First-principles data

* LaAg₂Ga₂ [I4/mmm]: DFT (r2SCAN) resistivity from phonons at 300 K (in the basal plane) 22.89 μΩ cm, resistivity from phonons at 300 K (along c) 13.65 μΩ cm, electron-phonon coupling constant λ 0.460, electrons' mean free path at 300 K 7.474 nm
* YAuSi [P63mc]: DFT-PBEsol resistivity from phonons at 300 K (in the basal plane) 86.04 μΩ cm, resistivity from phonons at 300 K (along c) 162.0 μΩ cm, electron-phonon coupling constant λ 0.976, electrons' mean free path at 300 K 6.205 nm